DFT results

Calculations on Cs₂H₂SSe (P1, no. 1) with PBEsol+D3(BJ) yield a calculated width of the largest electronic gap close to EF of 2.749 eV and a calculated electronic gap between occupied and empty levels of 2.749 eV.

Calculations on P substituting for O (site 2 of 3) in LaBiAl2O6 (Imm2) (16.7% P) with HSE06 yield a calculated width of the largest electronic gap close to EF of 1.111 eV and a calculated electronic gap between occupied and empty levels of 0.000 eV.